r2SCAN on r2SCAN+rVV10 geometries gives a Hf atom (in C8H21HfN2O; bonded to 2 N and O, and to 2 O of the surface) of the adsorbed product of the step O-Hf(NEt2)3* + H2O → O-Hf(NEt2)2(OH)* + HNEt2 (earlier: Hf(NEt2)4 binds at O-H and loses NEt2 as HNEt2) on hydroxylated m-HfO2(-111) with terminal and bridging OH coverages of 2.3 and 2.3 nm⁻² (surface concentration Γ = 0.76 nm⁻²) (remark: the product may have lower forms) a Q_Bader of Hf (ground state) of 2.47 e, a Hf Bader charge (core-hole state, incl. hole charge) of 2.54 e and a gain in QTAIM electron population of the adsorbate due to the core hole (exaggerates the charge transfer) of 0.38.